1. clean amorphous HfO$_2$, HfCl4 adsorbed on a full inhibitor layer of aniline (bound by aniline → C6H6N* + H*; 1.7 per nm²), 1.19 nm² periodic slab, gas held at 10 Pa: transition-state theory on rev-vdW-DF2//r2SCAN+rVV10 (remark: not checked against measurements; one patch of a glass that a learned potential made; with estimated vibrations) log10 of the equilibrium fractional coverage by the intact molecule at 250 °C, ignoring reactions 0.0
2. bare Mo(110), reaction MoF6 → MoF4* + F* + F* at a full inhibitor layer of acetylacetone (enol) (bound by Hacac → C5H7O2* + ½ H2; 3.3 per nm²), 1.54 nm² cell: r2SCAN+rVV10 (remark: the inhibitors move aside, over an unknown barrier) d(Mo–F)_TS, shortest of 3 reacting pairs 2.04 Å, longest reacting Mo–F bond distance in the transition-state structure, of 3 3.19 Å, transition-state Mo–Mo distance between the reacting atoms 3.52 Å
3. clean tungsten (110) surface, bis(cyclopentadienyl)dihydridomolybdenum adsorbed on a full inhibitor layer of butanethiol (bound by BuSH → C4H9S* + ½ H2; 6.1 per nm²), less one molecule per cell,, in-plane cell area 1.48 nm²: r2SCAN+rVV10 (remark: the reference layer relaxed to a lower form) shortest H···H distance between the molecule and an inhibitor 2.14 Å, precursor Mo height above the top non-hydrogen atom of the undisturbed layer 2.2 Å, adsorbate net charge from Bader analysis 0.00 e
4. Ru(0001) with 1 ML of H in fcc hollow sites, reaction Hf(NEtMe)4 → C12H31HfN4* + H* (by C-H scission; Hf(NEtMe)4 = tetrakis(ethylmethylamido)hafnium), 1.01 nm² periodic slab, gas held at 10 Pa: transition-state theory on r2SCAN+rVV10 (remark: this method missed its lab check on sticking probabilities; another reaction may be faster; assumes that the H is carried off; crowded by its periodic images) log10 of net reaction events per site per second at 150 °C, disregarding competing reactions -0.8, log10 of net reaction events per site per second at 250 °C, disregarding competing reactions -1.2, log10 of net reaction events per site per second at 350 °C, disregarding competing reactions -1.5, log10 of net reaction events per site per second at 450 °C, disregarding competing reactions -1.7
5. hydrogen-passivated Si$_{0.5}$Ge$_{0.5}$(100)-(2×1) surface with a single H on every dimer atom, reaction Si-H* + GeCl4 → Si-Cl* + GeHCl3, 1.22 nm² periodic slab, gas held at 10 Pa: transition-state theory on optB88-vdW//r2SCAN+rVV10 (remark: r2SCAN+rVV10 missed its lab check on sticking probabilities; one random arrangement of the alloy; with estimated vibrations) log10(k/s⁻¹) from the adsorbed state at 250 °C 1.5
6. clean TiN (100) facet, (1,3-cyclohexadiene)(p-cymene)ruthenium adsorbed on a full inhibitor layer of acetylacetone (enol) (bound by Hacac → C5H7O2* + ½ H2; 3.4 per nm²), less one molecule per cell,, in-plane cell area 1.78 nm²: rev-vdW-DF2//r2SCAN+rVV10 (remark: not checked against measurements; its electronic state is in doubt) E$_{ads}$ of the molecule (negative = bound) -0.53 eV
7. OH-terminated amorphous SiO$_2$ (4.1 OH nm⁻²), reaction [C8H18O3P]* + Ru(tmm)(CO)3 → [C8H18O3P]Ru(tmm)(CO)2* + CO (Ru(tmm)(CO)3 = tricarbonyl(trimethylenemethane)ruthenium) at a full inhibitor layer of octylphosphonic acid (bound by OctPO3H2 + OH* → PC8H18O3* + H2O; 4.1 per nm²), less one molecule per cell,, 1.45 nm² periodic slab, gas held at 10 Pa: transition-state theory on r2SCAN+rVV10 (remark: not checked against measurements; an unconfirmed saddle; one patch of a glass that a learned potential made; the reference layer relaxed to a lower form; the separated products may be too high; the slab has a lower form; with estimated vibrations) log10 of net reaction events per site per second at 150 °C, disregarding competing reactions -22.3, log10 of net reaction events per site per second at 250 °C, disregarding competing reactions -18.4, log10 of net reaction events per site per second at 350 °C, disregarding competing reactions -15.7
8. hydroxylated wurtzite ZnO(0001), with 5.6 bridging OH per nm², reaction MoCl5 → MoCl3* + Cl* + Cl* (in which further bonds part too), 1.08 nm² cell, gas at 10 Pa: transition-state theory on r2SCAN+rVV10 (remark: this method missed its lab check on sticking probabilities; a lower path may exist; other bonds change too; the polar slab has an unscreened field) base-10 logarithm of the reverse rate coefficient in s⁻¹ at 250 °C -2.2, log10 of the reactive uptake coefficient at 250 °C 0.0
9. 4H-SiC(0001) with each outermost Si atom capped by a single OH, reaction O-H* + Ru(dmbd)(CO)3 → O-Ru(CO)3(dmbd·H)* (Ru(dmbd)(CO)3 = tricarbonyl(2,3-dimethylbutadiene)ruthenium), 0.98 nm² periodic slab, gas held at 10 Pa: transition-state theory on rev-vdW-DF2//r2SCAN+rVV10 (remark: this method missed its lab check on sticking probabilities; on the hexagonally stacked one of this polytype's two terraces; the product can fall back, so it assumes a further step that takes 1 s; with estimated vibrations) log10 of net reaction events per site per second at 150 °C, disregarding competing reactions -28.6, log10 of net reaction events per site per second at 250 °C, disregarding competing reactions -26.3, log10 of net reaction events per site per second at 350 °C, disregarding competing reactions -24.6, log10 of net reaction events per site per second at 450 °C, disregarding competing reactions -23.4
10. bare W-terminated (0001) surface of WC, tetrakis(ethylmethylamido)hafnium adsorbed, in-plane cell area 0.88 nm²: r2SCAN+rVV10 (remark: not checked against measurements; a lower, reacted state exists; crowded by its periodic images) E$_{ads}$ of the molecule (negative = bound) -3.94 eV
11. OH-covered wurtzite CoO(0001) (5.7 bridging OH/nm²) as a model for the native oxide on Co, reaction O-H* + MoO2Cl2 → O-MoO2Cl* + HCl at a full inhibitor layer of butylphosphonic acid (bound by BuPO3H2 → PC4H10O3* + H*; 2.8 per nm²), 1.40 nm² periodic slab, gas held at 10 Pa: transition-state theory on HSE06-D3(BJ)//r2SCAN+rVV10 (remark: not checked against measurements; an unconfirmed saddle; its electronic state is in doubt; other bonds change too; with estimated vibrations) log10 of net reaction events per site per second at 250 °C, disregarding competing reactions -4.0, log10 of net reaction events per site per second at 400 °C, disregarding competing reactions -3.5, log10 of net reaction events per site per second at 550 °C, disregarding competing reactions -3.2
12. OH-terminated amorphous Ta$_2$O$_5$ (4.7 OH nm⁻²), reaction [C4H10O3P]* + Ru(tmm)(CO)3 → [C4H10O3P]Ru(tmm)(CO)2* + CO (Ru(tmm)(CO)3 = tricarbonyl(trimethylenemethane)ruthenium) at a full inhibitor layer of butylphosphonic acid (bound by BuPO3H2 + OH* → PC4H10O3* + H2O; 4.7 per nm²), 1.27 nm² periodic slab, gas held at 10 Pa: transition-state theory on r2SCAN+rVV10 (remark: not checked against measurements; a higher saddle may lie on the way; from a constrained structure, not a true saddle; one patch of a glass that a learned potential made; the separated products may be too high; the slab has a lower form; with estimated vibrations) log10 of net reaction events per site per second at 150 °C, disregarding competing reactions -28.5, log10 of net reaction events per site per second at 250 °C, disregarding competing reactions -23.2, log10 of net reaction events per site per second at 350 °C, disregarding competing reactions -19.6
13. OH-terminated amorphous Al$_2$O$_3$ (7.2 OH nm⁻²), reaction O-H* + MoO2(acac)2 → O-MoO2(acac)* + Hacac (MoO2(acac)2 = bis(acetylacetonato)dioxomolybdenum) at a full inhibitor layer of acetic acid (bound by AcOH + OH* → C2H3O2* + H2O; 5.4 per nm²), less one molecule per cell,, in-plane cell area 1.11 nm²: r2SCAN+rVV10 (remark: not checked against measurements; one patch of a glass that a learned potential made; the inhibitors move aside, over an unknown barrier; the reference layer relaxed to a lower form; the slab has a lower form) ΔE‡ relative to the separated reactants 1.31 eV, activation energy from the adsorbed state 2.51 eV, adsorbed-product state energy with respect to the isolated reactants 1.11 eV, ΔE$_{rxn}$ (separated reactants → separated products) -0.07 eV
14. (0001) face of beta-Si$_3$N$_4$ with a mixed termination of 6.0 Cl and 6.0 NH per square nanometre, reaction MoCl5 → MoCl4(Cl)* + Cl* (in which the surface's Si-Cl bond parts, with what it took from the surface in brackets), in-plane cell area 1.50 nm²: rev-vdW-DF2//r2SCAN+rVV10 (remark: r2SCAN+rVV10 missed its lab check on barriers) activation energy from the adsorbed state 1.72 eV, ΔE‡ relative to the separated reactants 1.38 eV
15. amorphous MoO3 with 4.1 OH per nm² (a model of molybdenum's native oxide), dimethylbis(methylcyclopentadienyl)hafnium adsorbed, 1.46 nm² cell, gas at 10 Pa: transition-state theory on rev-vdW-DF2//r2SCAN+rVV10 (remark: not checked against measurements; one patch of a glass that a learned potential made) log10 of the equilibrium fractional coverage by the intact molecule at 250 °C, ignoring reactions -6.8
16. clean NiAl (110) facet, reaction [C6H6N]* + MoO2Cl2 → Cl* + [C6H6N]MoO2Cl at a full inhibitor layer of aniline (bound by aniline → C6H6N* + ½ H2; 4.3 per nm²), in-plane cell area 0.92 nm²: optB88-vdW//r2SCAN+rVV10 (remark: not checked against measurements; from a constrained structure, not a true saddle; the top may be a constrained point on the way into the layer) ΔE‡ relative to the separated reactants 0.95 eV